Simulation summary

bare Ta(110) surface, ordered monolayer of the thiol C7H8S (R-SH → RS* + ½ H2, R = benzyl), 4.35 molecules per nm², 2 per cell by optB88-vdW on rev-vdW-DF2 geometries (remark: not checked against measurements; a packing with broken molecules is lower, so the layer may not last) → ΔE_rxn per molecule (vs uncoated surface + gas, negative if favourable) -3.15 eV
bare Ir(111) surface, ordered monolayer of the carboxylic acid C5H10O2 (R-COOH → RCOO* + ½ H2, R = butyl), 5.24 molecules per nm², 1 per cell by r²SCAN+rVV10 on rev-vdW-DF2 geometries (remark: not checked against measurements; a thicker slab probably binds a little more strongly) → ΔE_rxn per molecule (vs uncoated surface + gas, negative if favourable) -1.20 eV
bare monoclinic ZrO2(001), ordered monolayer of the carboxylic acid C5H10O2 (R-COOH → RCOO* + H*, R = butyl, H* on a surface anion), 2.48 molecules per nm², 2 per cell by rev-vdW-DF2 (remark: not checked against measurements; the surface may rebuild to a lower form; includes a rearrangement of the surface) → ΔE_rxn per molecule (vs uncoated surface + gas, negative if favourable) -2.70 eV, energy change per unit area on reaction of the gas with the uncoated surface (negative if energy is released) -6.7 eV/nm²
hydroxylated α-Al2O3(0001), with 15.3 bridging OH per nm², ordered monolayer of the aminosilane C15H33NSi (O-H* + R-SiMe2(NMe2) → O-SiMe2R* + HNMe2, R = undec-10-enyl), 3.41 molecules per nm², 2 per cell by BEEF-vdW on rev-vdW-DF2 geometries (remark: not checked against measurements) → ΔE_rxn per molecule (vs uncoated surface + gas, negative if favourable) 0.55 eV
bare Rh(111), ordered monolayer of the amine C18H39N (R-NH2 → RNH2*, R = octadecyl), 5.36 molecules per nm², 1 per cell by r²SCAN+rVV10 on rev-vdW-DF2 geometries (remark: not checked against measurements) → ΔE_rxn per molecule (vs uncoated surface + gas, negative if favourable) -2.46 eV, φ (uncoated substrate) 5.25 eV
bare wurtzite ZnO(10-10), ordered monolayer of the phosphonic acid C10H6F17O3P (R-PO(OH)2 → RPO3H* + H*, R = 1H,1H,2H,2H-perfluorodecyl, H* on a surface anion), 1.99 molecules per nm², 1 per cell by r²SCAN+rVV10 on rev-vdW-DF2 geometries (remark: not checked against measurements) → ΔE_rxn per molecule (vs uncoated surface + gas, negative if favourable) -4.26 eV
bare RuO2(110), ordered monolayer of C6H6O (R-OH → RO* + H*, R = phenyl, H* on a surface anion), 3.4 molecules per nm², 2 per cell by BEEF-vdW on rev-vdW-DF2 geometries (remark: not checked against measurements; r2SCAN+rVV10's magnetism here may be an artefact; without spin, though the layer may be magnetic) → ΔE_rxn per molecule (vs uncoated surface + gas, negative if favourable) -1.49 eV
rutile TiO2, clean (110) surface, ordered monolayer of the carboxylic acid C13H23F3O2 (R-COOH → RCOO* + H*, R = 12,12,12-trifluorododecyl, H* on a surface anion), 3.49 molecules per nm², 2 per cell by rev-vdW-DF2 (remark: not checked against measurements; sensitive to the slab's thickness) → ΔE_rxn per molecule (vs uncoated surface + gas, negative if favourable) -2.52 eV, energy change per unit area on reaction of the gas with the uncoated surface (negative if energy is released) -8.8 eV/nm²